We ran DFT-r2SCAN on recoil-free γ-ray resonance absorption by tin-119 in Mg2ScSn2 [Cmcm] and found that its average isomer shift relative to CaSnO3 or SnO2 is 2.15 mm/s.

We ran DFT-r2SCAN on recoil-free γ-ray resonance absorption by tin-119 in Sn2Sr3Zn [Pnma] and found that its average isomer shift relative to CaSnO3 or SnO2 is 1.89 mm/s.

When recoil-free γ-ray resonance absorption by tin-119 in AuSbSn2 [R3m] is calculated with r2SCAN+rVV10, the average isomer shift relative to CaSnO3 or SnO2 is 2.53 mm/s.

When recoil-free γ-ray resonance absorption by tin-119 in Sn7Y3 [Cmmm] is calculated with DFT-r2SCAN, the average isomer shift relative to CaSnO3 or SnO2 is 2.31 mm/s.

We ran DFT-r2SCAN on recoil-free γ-ray resonance absorption by tin-119 in Ir4La2NiSn3 [P-4m2] and found that its average isomer shift relative to CaSnO3 or SnO2 is 1.53 mm/s.

When recoil-free γ-ray resonance absorption by tin-119 in Ca10FSn6 [I-42m] is calculated with DFT-r2SCAN, the average isomer shift relative to CaSnO3 or SnO2 is 1.87 mm/s.

When recoil-free γ-ray resonance absorption by tin-119 in Sn2YZn2 [Cmcm] is calculated with DFT-r2SCAN, the average isomer shift relative to CaSnO3 or SnO2 is 2.18 mm/s.

We ran DFT-r2SCAN on recoil-free γ-ray resonance absorption by tin-119 in CaO14P4Sn3 [P21/c] and found that its average isomer shift relative to CaSnO3 or SnO2 is 3.47 mm/s.

We ran DFT-r2SCAN on the 119Sn Mössbauer spectrum of Sr2Au3ZnSn4 [P-4m2] and found that its average isomer shift relative to CaSnO3 or SnO2 is 2.01 mm/s.

When recoil-free γ-ray resonance absorption by tin-119 in Ag3Sn4 [C2/m] is calculated with DFT-r2SCAN, the average isomer shift relative to CaSnO3 or SnO2 is 2.57 mm/s.

We ran DFT-r2SCAN on recoil-free γ-ray resonance absorption by tin-119 in AuLa2Pd3Sn2 [P3m1] and found that its average isomer shift relative to CaSnO3 or SnO2 is 1.75 mm/s.

We ran DFT-r2SCAN on recoil-free γ-ray resonance absorption by tin-119 in Fe2SnY6 [Immm] and found that its average isomer shift relative to CaSnO3 or SnO2 is 1.77 mm/s.